Computed values

compound	functional	scattering efficiency of the strongest Raman line above 50 cm⁻¹ [10⁻⁹ per cm and steradian]	scattering efficiency of all the Raman lines above 50 cm⁻¹, longitudinal ones aside [10⁻⁹ per cm and steradian]	highest vibration at Γ, without the longitudinal shift [cm⁻¹]
perovskite CaH3Ni	DFT-r2SCAN	0.0	0.0	1179